DFT results

compound & symmetry & system & functional & remark & highest optical phonon frequency at Γ [cm-1] \\
\hline
Fe-Pt-Ni compound FePt$_2$Ni & P4/mmm & under uniaxial strain of -1.5% in the [001] direction & EAM (force field) & without LO-TO splitting & 242 \\
Mg-In-Al compound Mg$_9$InAl$_2$ & P4/mmm & - & PBEsol & without LO-TO splitting & 262 \\
D022 NbPd3 & I4/mmm & +5.4% shear strain between [110] and [001] & PBEsol & without LO-TO splitting & 214 \\
KAgZn$_3$O$_4$ (potassium silver zinc oxide) & Cm & (010) biaxial strain, ε = +1.6% & PBEsol & without LO-TO splitting & 563 \\